Computed values

According to r²SCAN, an O atom (neighbours Zn at 1.86 Å (which has 3 O), Ga at 1.87 Å (4 O), Ga at 1.97 Å (4 O); 2.21 Å from the defect) at an O vacancy (charge +2; the missing O was bonded to 1 Ga and 3 Zn; nearest metals Ga at 2.1 Å, Zn at 2.2 Å, Zn at 2.4 Å, Zn at 3.1 Å and Zn at 3.1 Å) in amorphous Ga-Zn oxide (Ga:Zn = 1:2) (remark: such values missed their lab check; a learned potential made the glass; the sign means little, as η is near 1) has a quadrupole coupling C_Q of ¹⁷O of 5.07 MHz and a field-gradient asymmetry η of 0.94.